Q: What does isotropic Eliashberg theory in r2SCAN give for Mo6B5 in Amm2 (spin-orbit: if heavy)?
A: The r2SCAN superconducting transition temperature from isotropic Eliashberg theory including any spin-orbit correction is 8.6 K.